Simulation summary

Calculations on a free-standing (001) film of 6 cation layers cut from antipolar orthorhombic (Pbca) Hf0.5Zr0.5O2 (indexed on a 10.0 × 5.2 × 5.1 Å cell, Hf and Zr in alternate planes, bare, doped with 1 La for Hf and 1 interstitial H per 53 Å² cell, dopants in the middle layers) with PBEsol on r2SCAN+rVV10 geometries (remark: not checked against measurements; includes a rearrangement of a face) yield a solution energy (taking up hexagonal La2O3 and H2O and giving off monoclinic HfO2) of 0.325 eV per La and a magnitude of the change on doping in the vacuum-level step of 0.18 eV.